Computed values

crystal	system	functional	remark	initial-state O 1s core-level shift (CLS) from the mean O binding energy in the defect-free film [eV]	O 1s binding energy shift in the initial-state approximation, relative to the same atom without the defect [eV]
a-InGaZnO4 model prepared by cooling at 270 K/ps	O atom (bonded to 2 In and 2 Zn; 3.00 Å from the defect) at an O vacancy holding one H (charge -1; as H on metal; the missing O was bonded to 1 In, 1 Ga and 1 Zn; nearest metals Zn at 1.5 Å, Ga at 2.0 Å, In at 2.8 Å, In at 3.2 Å and Ga at 3.3 Å)	r2SCAN meta-GGA	not checked against measurements; a learned potential made the glass; it may ionize in a larger cell; metals trap two of the electrons, and in HSE06 such forms are almost never as stable as charge +1; without the cell's charged background, about 0.2 eV higher per unit of positive charge; with the core hole its sign may differ	0.19	0.14